First-principles data

crystal  case  functional  Bader partial charge q on one selenium atom lying 4.2 Å from the defect center [e]  average net Bader charge of 2 zinc atoms at a distance of 4.2 Å from the defect centre [e]  average net Bader charge of 2 selenium atoms at a distance of 4.4 Å from the defect centre [e]  Bader partial charge q on one selenium atom lying 4.8 Å from the defect center [e]  Bader partial charge q on one zinc atom lying 4.9 Å from the defect center [e]
zinc-blende ZnSe  In–vacancy complex (InZn–VSe), charge -1  r2SCAN  -0.80  0.79  -0.81  -0.81  0.80